First-principles data

When neutral Sc_i in ScPbIO6 (P312) (relative to the pure elements, supercell of 27 atoms) is calculated with r2SCAN, the E_f is -5.2 eV.
We ran AM05 on neutral V_As (site 2 of 3) in Ga3Al4As7 (R3) (relative to the pure elements, supercell of 28 atoms) (remark: doubtful: it includes the strain energy of another functional's geometry) and found that its E_f is 3.7 eV.
When neutral V_Mn in MnAu2Al (P4/mmm) (relative to the pure elements, supercell of 32 atoms) is calculated with HSE06 (remark: not the ground state; doubtful: it includes the strain energy of another functional's geometry), the E_f is 0.8 eV.
We ran HSE06 on neutral V_O (site 2 of 3) in KLaFe2O6 (P4/mmm) (relative to the pure elements, supercell of 40 atoms) (remark: doubtful: it includes the strain energy of another functional's geometry) and found that its E_f is -0.4 eV.